DFT results

HSE06 hybrid DFT gives Ag5Cu (Amm2, No. 38) an E_f of 0.0 eV atom⁻¹.
r2SCAN meta-GGA gives LaAuZn2 (Cmcm, No. 63) an E_f of -0.6 eV atom⁻¹.
BLYP predicts that Ti5Mo3 (Pmm2, No. 25) (remark: doubtful: it includes the strain energy of another functional's geometry) has an E_f of -0.1 eV atom⁻¹.
DFT (PBEsol) predicts that G-phase Ti6Co7Al16 has an E_f of -0.5 eV atom⁻¹.